Simulation summary

crystal, space group, system, theory, remark, result
(010)-oriented AgBa2Cu surface, P2_1/m, slab thickness = 4.6 Å, HSE06 hybrid DFT, doubtful: it includes the strain energy of another functional's geometry, E_surf 0.40 J/m2
Nb2AlC MAX phase, P63/mmc, "Ge substituting for Nb, 1 in 16", r2SCAN+D3(BJ)+SOC, doubtful: it includes the strain energy of another functional's geometry, energy of substitution 4.41 eV
(100)-oriented Cd2SSe4Zn3 surface, C2, slab thickness = 9.1 Å, HSE06 hybrid DFT, -, ionisation energy 6.04 eV
(100)-oriented CdSnTe4Zn2 surface, C2/m, slab thickness = 6.8 Å, r2SCAN meta-GGA, -, density of states within about 0.2 eV of the Fermi energy 0.191 states/eV per atom
(001)-oriented CaLa2Zn surface, Immm, slab thickness = 18.4 Å, vdW-DF-cx, -, density of states within about 0.2 eV of the Fermi energy 1.423 states/eV per atom
scandium orthoaluminate, -, "(010) thin film, ~8 Å thick, indexed on the ordered crystal's axes, outermost Sc replaced by In", HSE06 hybrid DFT, -, ionisation energy 6.54 eV
stannite Cu2GeHgS4, I-42m, "molybdenum incorporated on the mercury sublattice, 1-in-4 replacement", GGA-PBEsol, "doubtful: the moment doesn't fit the electron count, so bands are partly filled on this k-mesh", net spin magnetisation per cell 1.756 μB; largest local magnetic moment (spin contribution) 0.729 μB
(111)-oriented L12 Pt3Zr surface, Pm-3m, slab thickness = 4.6 Å, HSE06 hybrid DFT, -, work function φ 5.10 eV